Calculated properties

1. hydroxylated α-quartz SiO2(0001) (9.7 geminal silanols/nm²), ordered monolayer of the aminosilane C12H29NSi (O-H* + R-SiMe2(NMe2) → O-SiMe2R* + HNMe2, R = octyl), packing density 2.44 molecules/nm², 2 per supercell: rev-vdW-DF2 number of gauche bonds in the tails 0 per cell, mean number of bonds to the surface 1 per molecule, mean bond length from the molecule's Si to the surface's O 1.70 Å
2. HfO2 [P42/nmc], In on Hf's site: r2SCAN meta-GGA Bader charge of the In atom (defect charge -1) 2.02 e, Bader charge of the In atom (defect charge -3) 0.89 e